Simulation summary

HSE run on reduced-density amorphous InGaZnO4 (ρ = 4.75 g cm⁻³), interstitial H (charge 0; as H on metal; nearest metals In at 2.3 Å, In at 2.5 Å, In at 2.6 Å, Ga at 2.7 Å and In at 2.8 Å) (remark: not checked against measurements; a learned potential made the glass; the structure isn't a minimum in HSE06) finished: −U/2 with U = E(q+1) + E(q−1) − 2E(q), positive if this form is never stable, counting only the hydride at -1 = 2.30 eV
r2SCAN+rVV10 run on strontium- and titanium-codoped wurtzite AlN, with 4.17% and 4.17% of cation sites occupied, respectively, fully relaxed, one Al44Sr2Ti2N48 SQS, uniform switching through the layered hexagonal (P6_3/mmc) structure (remark: this method missed its lab check; real films switch at far lower fields) finished: intrinsic switching field from the maximum slope of the energy path, forward = 29.7 MV/cm, theoretical intrinsic coercivity from the steepest slope of the polarization-reversal path, backward = 30.3 MV/cm